Ruddlesden-Popper Sr<sub>3</sub>Mn<sub>2</sub>O<sub>7</sub> by r²SCAN+rVV10 (remark: not the ground state) -> largest spin moment on one atom 2.557 μB
Ag2 Cd1 S3 Se1 Sn1 (space group Cm) by hybrid DFT (HSE06) -> calculated widest gap near the Fermi level 1.161 eV, calculated gap between filled and empty levels 1.161 eV